{"compound": "Ca3In2N4", "space_group": "C2/c", "method": "GLLB-SC", "mh* (harmonic average over directions) [m_0]": 0.671}
{"compound": "InBC", "space_group": "P-6m2", "method": "MS2", "density of states N(E) averaged over approximately EF ± 0.2 eV [states/eV per atom]": 0.209, "⟨vF⟩ [10⁵ m/s]": 8.940}
{"compound": "Zr4C3N", "space_group": "R-3m", "system": "-1.5% equibiaxial strain in (0001)", "method": "DFT-PBEsol", "density of states N(E) averaged over approximately EF ± 0.2 eV [states/eV per atom]": 0.181, "E(ε) − E(0) [meV/atom]": 9.859, "half-trace of the in-plane stress tensor (compression negative) [GPa]": -8.324}
{"compound": "magnesium silicon nitride", "space_group": "P3m1", "system": "in the unit cell of MgGeN2", "method": "mBJ", "me* [m_0]": 0.29}
{"compound": "LaSi2NbO8", "space_group": "I-4m2", "system": "+0.8% biaxial strain in the (100) plane", "method": "CHGNet 0.3.0+D3(BJ) (machine-learned potential)", "cell volume per atom [Å^3/atom]": 12.1}
{"compound": "ordered Si1.5Ge1.5N4", "space_group": "Pm", "method": "DFT-PBEsol", "cell volume per atom [Å^3/atom]": 11.4}
{"compound": "CdBrI", "system": "nanosheet, under an in-plane biaxial strain of -0.8%", "method": "WC", "minimum optical phonon frequency ω_min at the Γ point (imaginary modes negative) [cm⁻¹]": 66.18}
{"compound": "Ge2STe", "space_group": "Pm", "method": "B3LYP", "computed min. direct gap [eV]": 1.240}
{"compound": "ThMn2Si2", "space_group": "I4/mmm", "method": "AM05", "remark": "not the ground state", "computed VBM–CBM gap [eV]": 0.00}
{"compound": "MgZn5O6", "space_group": "R3", "system": "-3% biaxial strain in the (10-10) plane", "method": "rigid-ion Morse (force field)", "E(ε) − E(0) [meV/atom]": 7.932, "half-trace of the in-plane stress tensor (compression negative) [GPa]": -3.155}
{"compound": "ordered ReSe1.5Te0.5", "space_group": "P3m1", "system": "P = 4 GPa", "method": "LAK", "density of states N(E) averaged over approximately EF ± 0.2 eV [states/eV per atom]": 0.803}
{"compound": "In3P2As", "space_group": "Cc", "method": "DFT-PBEsol", "formation enthalpy [eV per atom]": -0.20}